Computed values

Task: estimate the LAK on r2SCAN geometries result for a Ga atom (bonded to 4 O at 1.86 to 1.88 Å) in a-InGaZnO<sub>4</sub> at a low density of 5.53 g/cm³ (pristine, quenched model 2) (remark: such values missed their lab check; a learned potential made the glass).
Answer: ⁷¹Ga C_Q -15.8 MHz